DFT-PBEsol gives the (110) surface of ordered Ta0.5Nb0.5P (Pmm2, No. 25) (t_film = 3.5 Å) a work function Φ of 4.3 eV.